| Formula | Space group | System | Theory | Remark | Result |
|---|---|---|---|---|---|
| Hf6W3Mo2Re6Zn | C2 | - | r2SCAN meta-GGA | - | shear modulus G 80 GPa; Young's modulus of elasticity 214 GPa |
| GeAs | I41/a | - | r2SCAN meta-GGA | - | cell volume per atom 25.2 A^3/atom |
| lithium tin ruthenium bromide (Li8Sn11RuBr32) | P1, No. 1 | (0 1 0) surface | r2SCAN meta-GGA | - | surface energy per unit area 0.13 J/m^2 |
| Ge2MoO6 (2 0 1) | Pbcn, No. 60 | - | r2SCAN+U | - | surface energy per unit area 1.27 J/m^2 |
| olivine-type Ca2SiS4 | - | - | r2SCAN meta-GGA | - | cell volume per atom 24.7 A^3/atom |
| SmTiO2N | Pmc2_1, No. 26 | - | r2SCAN meta-GGA | 4f moments left out | magnetic moment per atom 0.00 Bohr magnetons per atom |
| hafnium titanium oxide (HfTiO4) | P2_1/c, No. 14 | - | r2SCAN meta-GGA | - | magnetic moment per atom 0.00 Bohr magnetons per atom |
| MgRuAl2 | P4/mmm | - | r2SCAN meta-GGA | - | magnetic moment per atom 0.00 Bohr magnetons per atom |